First-principles data

Q: What does r²SCAN give for the (111) surface of Ba2CaH6 [Fm-3m]?
A: The ionization potential is 4.55 eV.

Q: What does r²SCAN give for the (100) surface of BaPdSnSe4 [I4/mcm]?
A: The ionization potential is 5.55 eV.

Task: estimate the r2SCAN+rVV10 result for a (112) slab of AcCdSbSe [Pmmn].
Answer: ionization potential 4.16 eV

Task: estimate the r²SCAN result for a (112̄0) slab of Sr₃MgZrO₆ [R3̄c].
Answer: ionization potential 3.71 eV

Q: What does r²SCAN give for a (001) slab of Ba₃Sr₆Mg₆Cu₆As₄P₈ [C2/m]?
A: The ionization potential is 2.94 eV.

Task: estimate the r²SCAN result for a (011) slab of silver metasilicate [P2₁2₁2₁].
Answer: ionization potential 5.51 eV

Task: estimate the r²SCAN result for a (100) slab of cubic perovskite RbPaO₃.
Answer: ionization potential 4.27 eV

Q: What does r2SCAN+rVV10 give for a (101̄4) slab of lanthanum metaborate [R3̄c]?
A: The ionization potential is 7.40 eV.